bixbyite indium oxide [Ia-3, No. 206], interstitial Ag diffusion, path: the lowest for long-range travel, charge +1 by HSE06 (remark: not checked against measurements) -> diffusion energy barrier 1.20 eV, volume of migration, defined as +∂E_m/∂p 4.0 Å3, strain derivative of the migration barrier for biaxial strain in the (001) plane (tensile positive), minimum over orientations -91 meV/%, highest slope of migration energy vs. tensile biaxial strain in the (001) plane among hop orientations 5 meV/%, lowest (signed) strain coefficient of the migration energy among orientations, under uniaxial tension along [110] -34 meV/%, maximum strain derivative of the migration barrier over orientations, uniaxial stress along [110] (tensile strain positive) 37 meV/%